DFT results

Crystal & Space group & Case & Functional & Result \\
\hline
MgCdSe2 & Amm2 & +1% biaxial strain in the (100) plane & HSE06 & longest distance from Cd to its first shell of neighbours 2.792 Å; strain normal to the (100) plane -0.631 % \\
CsErCdTe₃ & Cmcm, #63 & uniaxial [001] strain of -0.75% & PBEsol & longest distance from Cd to its first shell of neighbours 2.839 Å; mean transverse strain 0.176 % \\
Au₄Ag₂Cd₃ & C2/m, #12 & (010) in-plane biaxial strain of -2.4% & r2SCAN & longest distance from Cd to its first shell of neighbours 3.154 Å; strain normal to the (010) plane 4.416 % \\
wurtzite-stannite Cu₂CdSiS₄ & - & - & HSE06 & longest distance from Cd to its first shell of neighbours 2.566 Å \\
Cd2Hg2S3Se & Pm & -2.25% biaxial strain in the (010) plane & HSE06 & longest distance from Cd to its first shell of neighbours 2.630 Å; strain normal to the (010) plane 2.245 % \\
Pb₄CdTe₅ & C2/m, #12 & external pressure of 3 GPa & HSE06 & longest distance from Cd to its first shell of neighbours 3.058 Å; change in volume -5.840 % \\
MgCd₂Te₃ & Cc, #9 & uniaxial [010] strain of -0.5% & HSE06 & longest distance from Cd to its first shell of neighbours 2.843 Å; mean transverse strain 0.164 % \\
Cd₂PtSn & Cmc2₁, #36 & uniaxial [001] strain of +1% & r2SCAN & longest distance from Cd to its first shell of neighbours 3.578 Å; mean transverse strain -0.384 % \\